crystal & space group & case & theory & result \\
\hline
Nb₅Ti₃N₈ & P2/m, monoclinic & [010] axis strained uniaxially by -1% & DFT (PBEsol) & maximum distance from Nb to its first-shell neighbors 2.214 Å; mean transverse normal strain 0.309 % \\
ordered Ta₀.₂₅Nb₀.₇₅P & C2, monoclinic & under biaxial strain of -1.5% in the (001) plane & DFT (PBEsol) & maximum distance from Nb to its first-shell neighbors 2.532 Å; strain along the (001) plane normal 0.654 % \\
NbReB & Fmmm, orthorhombic & - & DFT (PBE) & maximum distance from Nb to its first-shell neighbors 3.085 Å \\
niobium pentoxide & Pbam, orthorhombic & under biaxial strain of -0.75% in the (010) plane & DFT (PBE) & maximum distance from Nb to its first-shell neighbors 2.108 Å \\